Calculated properties

AsAuS<sub>4</sub>Tl<sub>2</sub> (P2<sub>1</sub>/m)
functional: r²SCAN+rVV10
heat of formation: -0.3 eV per atom

LaCoAl4Si2 (P4/mmm)
functional: DFT (r2SCAN)
imaginary part of the dielectric constant due to interband transitions at 0.5 eV: 29
imaginary part of the dielectric constant due to interband transitions at 0.75 eV: 27
imaginary part of the dielectric constant due to interband transitions at 1 eV: 29
imaginary part of the dielectric constant due to interband transitions at 1.25 eV: 29
imaginary part of the dielectric constant due to interband transitions at 1.5 eV: 28
imaginary part of the dielectric constant due to interband transitions at 2 eV: 25

Br<sub>5</sub>Cs<sub>2</sub>Sb (I4mm)
functional: r²SCAN+rVV10
atomic volume: 39 Å3/atom

stannite CoCu<sub>2</sub>GeSe<sub>4</sub>
functional: DFT (r2SCAN)
principal component of the electric field gradient at the copper site: -1.30 ×10²¹ V/m²
electric field gradient asymmetry η at the copper nucleus: 0.05
absolute value of the nuclear quadrupole coupling constant of copper: 6.94 MHz
highest pure quadrupole resonance frequency of copper: 3.47 MHz
principal component of the electric field gradient at the cobalt site: 3.19 ×10²¹ V/m²
electric field gradient asymmetry η at the cobalt nucleus: 0.02

SrMgNiGe2 (I-4m2)
functional: DFT (r2SCAN)
imaginary part of the dielectric constant due to interband transitions at 0.5 eV: 38
imaginary part of the dielectric constant due to interband transitions at 0.75 eV: 24
imaginary part of the dielectric constant due to interband transitions at 1 eV: 13
imaginary part of the dielectric constant due to interband transitions at 1.25 eV: 9.0
imaginary part of the dielectric constant due to interband transitions at 1.5 eV: 8.6
imaginary part of the dielectric constant due to interband transitions at 2 eV: 15

thallium dihydrogen phosphite (Pna2<sub>1</sub>)
functional: DFT (r2SCAN)
slope of E<sub>g</sub> versus pressure: -101 meV/GPa
computed dE_g/d ln V: 1.27 eV
computed change in the smallest direct energy gap per unit volumetric strain: 0.98 eV
bulk modulus B: 12.6 GPa

Ag<sub>2</sub>Cs<sub>3</sub>O<sub>4</sub> (Cmcm)
functional: hybrid DFT (HSE06)
max abs(m) in Ag atomic spheres: 0.41 μ_B
max abs(m) in O atomic spheres: 0.18 μ_B

C7H9AuCl2N (C2/m)
functional: r²SCAN+rVV10
number of electrons in occupied 2p states per C atom: 2.8
VBM-referenced center of mass of the occupied C 2p partial DOS: -4.56 eV
number of electrons in occupied 3p states per Cl atom: 5.4
VBM-referenced center of mass of the occupied Cl 3p partial DOS: -1.86 eV

GeLi<sub>2</sub>Se<sub>3</sub> (Cc)
functional: DFT (r2SCAN)
effective electron mass at 14° to the c direction: 0.26 mₑ
CB effective mass m<sub>e</sub>* at 14° from the a* direction: 0.92 mₑ
b-axis electron effective mass: 3.9 mₑ

lithium niobate (P2<sub>1</sub>/c)
functional: DFT (r2SCAN)
E_above_hull: 29 meV per atom
E<sub>coh</sub> per atom: 6.07 eV per atom
D<sub>calc</sub>: 4.09 g/cm3
observed: LiNbO3 (point group 3m, R3c): density 4.7 g/cm³ (single crystal)

Pd8GeTe2 (C2/m)
functional: DFT (r2SCAN)
number of electrons in occupied 4d states per Pd atom: 9.3
occupied Pd 4d band center relative to the Fermi level: -2.94 eV
number of electrons in occupied 4s states per Ge atom: 1.4
occupied Ge 4s band center relative to the Fermi level: -9.59 eV
number of electrons in occupied 4p states per Ge atom: 2.7
occupied Ge 4p band center relative to the Fermi level: -4.22 eV

FeIrRuTi (F-43m)
functional: DFT (r2SCAN)
number of electrons in occupied 5d states per Ir atom: 8.0
occupied Ir 5d band center relative to the Fermi level: -3.59 eV

O<sub>6</sub>RuSrTi (P2)
functional: DFT (r2SCAN)
number of electrons in occupied 3d states per Ti atom: 1.9
occupied Ti 3d band center relative to the Fermi level: -3.51 eV
number of electrons in occupied 4d states per Ru atom: 5.4
occupied Ru 4d band center relative to the Fermi level: -4.91 eV
number of electrons in occupied 2p states per O atom: 4.9
occupied O 2p band center relative to the Fermi level: -2.84 eV

Cs2KRhF6 (Fm-3m)
functional: DFT (r2SCAN)
elastic stiffness constant C<sub>11</sub>: 84.1 GPa
elastic stiffness constant C<sub>12</sub>: 19.1 GPa
elastic stiffness constant C<sub>44</sub>: 13.8 GPa

Fe2Pt (P63/mmc)
functional: DFT (r2SCAN)
mean Bader effective charge Q<sub>B</sub> of Fe: 0.37 e
mean Bader effective charge Q<sub>B</sub> of Pt: -0.73 e

BiMgMn2O6 (R3)
functional: r²SCAN+U
computed fundamental gap including spin–orbit effects: 0.00 eV

FeGe<sub>2</sub>HfZr (C2/m)
functional: DFT (r2SCAN)
mean Bader effective charge Q<sub>B</sub> of Hf: 1.47 e
mean Bader effective charge Q<sub>B</sub> of Zr: 1.35 e
mean Bader effective charge Q<sub>B</sub> of Fe: -0.29 e
mean Bader effective charge Q<sub>B</sub> of Ge: -1.26 e

Fe<sub>3</sub>PdPt<sub>6</sub> (P2<sub>1</sub>/m)
functional: DFT (r2SCAN)
Pd spin moment magnitude (with SOC): 0.14 μ_B
Pt spin moment magnitude (with SOC): 0.35 μ_B
total spin magnetic moment with spin-orbit coupling: 11.91 μB per formula unit

Sc2CrB6 (Pbam)
functional: DFT (r2SCAN)
optical absorption per unit volume of a small spherical particle in water between 400 and 700 nm: 13 μm²/μm³
optical absorption per unit volume of a small spherical particle in water between 700 and 1350 nm: 5.4 μm²/μm³

Ba<sub>2</sub>O<sub>4</sub>Pt (I4/mmm)
functional: DFT (r2SCAN)
m(Pt): 0.10 μ_B

Ge<sub>2</sub>RhZn<sub>2</sub> (C2/m)
functional: DFT (r2SCAN)
atomic volume: 16 Å3/atom

Ba<sub>3</sub>Ga<sub>2</sub>Sn<sub>4</sub> (C2/m)
functional: DFT (r2SCAN)
mean imaginary part of the interband dielectric function from 800 to 2500 nm: 10

F<sub>7</sub>RhTl<sub>3</sub> (P1)
functional: r²SCAN+rVV10 shifted to the HSE06 gap
computed optical absorption onset relative to E<sub>g</sub>: 0.03 eV
direct absorption onset at α = 10 μm⁻¹: 0.90 eV
direct optical absorption coefficient α at λ = 589 nm: 3.3 per μm
maximum theoretical PV efficiency for a 0.5-micrometer-thick absorber (direct absorption only): 24.7 %

Al<sub>5</sub>Ca<sub>2</sub>Zn<sub>3</sub> (P-4m2)
functional: DFT (r2SCAN)
principal component of the electric field gradient at the calcium site: 1.30 ×10²¹ V/m²
electric field gradient asymmetry η at the calcium nucleus: 0.12
absolute value of the nuclear quadrupole coupling constant of calcium: 1.29 MHz
highest pure quadrupole resonance frequency of calcium: 0.275 MHz